First-principles data

ordered Cd0.75Hg0.25SbAs (space group R3m, rhombohedral)
functional: rSCAN
near-Fermi-level density of states (DOS, window half-width ≈ 0.4 eV): 0.371 states/eV per atom

InGaAl2P4 (space group P-42m)
functional: hybrid DFT (HSE06)
average volume per atom: 22 Å³/atom

ordered Cs0.5Rb0.25K0.25H (space group P4/mmm, tetragonal)
functional: DFT (PBEsol)
shear sound speed (polycrystalline): 1.677 km s⁻¹
elastic Debye temperature θD: 181.9 K

Pb2Rb2STe2 (space group C2/m, monoclinic)
functional: DFT (PBEsol)
heat of formation: -0.6 eV atom⁻¹